MnCuZn2 (Fm-3m) by DFT-r2SCAN (remark: metallic, and in good metals electrons carry most of the heat) → bulk modulus divided by modulus of rigidity 3.05, longitudinal acoustic velocity 4.58 km s⁻¹, transverse wave speed cT 2.19 km s⁻¹, mean acoustic wave velocity 2.46 km s⁻¹, ΘD 309 K, minimum lattice contribution to the thermal conductivity 0.89 W/m·K
PdPtAu6 (P4/mmm) by DFT-r2SCAN (remark: metallic, and in good metals electrons carry most of the heat) → bulk modulus divided by modulus of rigidity 7.59, longitudinal acoustic velocity 3.30 km s⁻¹, transverse wave speed cT 1.10 km s⁻¹, mean acoustic wave velocity 1.26 km s⁻¹, ΘD 146 K, minimum lattice contribution to the thermal conductivity 0.47 W/m·K
Sc2Se3 (R-3c) by DFT-r2SCAN → bulk modulus divided by modulus of rigidity 2.16, longitudinal acoustic velocity 5.10 km s⁻¹, transverse wave speed cT 2.73 km s⁻¹, mean acoustic wave velocity 3.05 km s⁻¹, ΘD 313 K, minimum lattice contribution to the thermal conductivity 0.70 W/m·K
PdGeTe (P213) by DFT-r2SCAN (remark: metallic, and in good metals electrons carry most of the heat) → bulk modulus divided by modulus of rigidity 2.26, longitudinal acoustic velocity 4.36 km s⁻¹, transverse wave speed cT 2.30 km s⁻¹, mean acoustic wave velocity 2.57 km s⁻¹, ΘD 277 K, minimum lattice contribution to the thermal conductivity 0.65 W/m·K
ZnMnSeS (R3m) by DFT-r2SCAN → bulk modulus divided by modulus of rigidity 2.72, longitudinal acoustic velocity 4.66 km s⁻¹, transverse wave speed cT 2.31 km s⁻¹, mean acoustic wave velocity 2.59 km s⁻¹, ΘD 275 K, minimum lattice contribution to the thermal conductivity 0.65 W/m·K
LaRh2B2 (I4/mmm) by DFT-r2SCAN (remark: metallic, and in good metals electrons carry most of the heat) → bulk modulus divided by modulus of rigidity 1.69, longitudinal acoustic velocity 5.48 km s⁻¹, transverse wave speed cT 3.15 km s⁻¹, mean acoustic wave velocity 3.50 km s⁻¹, ΘD 420 K, minimum lattice contribution to the thermal conductivity 1.1 W/m·K
Mn3Ru (Immm) by DFT-r2SCAN (remark: metallic, and in good metals electrons carry most of the heat) → bulk modulus divided by modulus of rigidity 2.15, longitudinal acoustic velocity 5.12 km s⁻¹, transverse wave speed cT 2.74 km s⁻¹, mean acoustic wave velocity 3.06 km s⁻¹, ΘD 380 K, minimum lattice contribution to the thermal conductivity 1.0 W/m·K
Ag3Au4 (Immm) by DFT-r2SCAN (remark: metallic, and in good metals electrons carry most of the heat) → bulk modulus divided by modulus of rigidity 4.66, longitudinal acoustic velocity 3.34 km s⁻¹, transverse wave speed cT 1.36 km s⁻¹, mean acoustic wave velocity 1.54 km s⁻¹, ΘD 177 K, minimum lattice contribution to the thermal conductivity 0.50 W/m·K